Formula	Symmetry	Theory	Result	experimental value
monoclinic FrCuF3	C2/c	DFT-r2SCAN	magnetic moment 0.00 μB per atom	-
rhombohedral La2MnVO6	R-3	r2SCAN+rVV10	ρ 6.57 g/cc; energy relative to competing phases 30 meV/atom; cohesive energy (E_coh) 6.58 eV atom⁻¹; electronic density of states at the Fermi level N(E_F) 0.04 per eV per atom	-
MgV2O5	Cmcm	DFT-r2SCAN	largest atomic magnetic moment 0.69 μ_B; μ_0M_s 0.00 T; energy change from FM to the most stable non-FM ordering -5 meV per magnetic atom	-
SrIr3B2	P6/mmm	DFT-r2SCAN	ρ 13.86 g/cc; energy relative to competing phases 34 meV/atom; cohesive energy (E_coh) 6.50 eV atom⁻¹; electronic density of states at the Fermi level N(E_F) 0.16 per eV per atom	-
YMg2Ga	Cmcm	DFT-r2SCAN	mean atomic volume 24.3 Å³/atom	-
orthorhombic LiMnTe2	Pnnm	DFT-r2SCAN	mean atomic volume 24.2 Å³/atom	-
tetragonal NiPd3S4	P42/m	DFT-r2SCAN	E_f -0.48 eV atom⁻¹	-
MgSnO3	R3c	r2SCANh	calculated band gap E_g 4.14 eV	MgSnO3 (phase not stated): optical gap = 3.38 eV (film, direct allowed, spray-deposited from 1:1 Mg:Sn solution, annealed at 500 C, Tauc plot)